DFT results

| Compound | Symmetry | System | observed | Method | Formation energy per atom [eV/atom] |
|---|---|---|---|---|---|
| BiCuSe2 | Pnma, no. 62 | - | BiCuSe2 (phase not stated): formation enthalpy -105.9 kJ/mol, or -0.2744 eV/atom (298 K, EMF) | r²SCAN+rVV10 | -0.31 |
| CaRuSiO5 | C2/c, no. 15 | - | - | r²SCAN | -2.46 |
| LiLaHf2N4 | Immm | no spin | - | r²SCAN | -1.59 |
| TiMn2Rh | P4/nmm | - | - | r²SCAN | -0.37 |
| Lu2Cr6MoN9 | R-3, no. 148 | - | - | HSE06 | -0.92 |
| MnFe6In3GaGeO18 | Pnn2, no. 34 | - | - | r²SCAN+U | -1.79 |
| WRu | Pnma, no. 62 | treated as non-magnetic | - | r²SCAN | 0.10 |
| MnCoAs | Pnma | - | - | r²SCAN | -0.29 |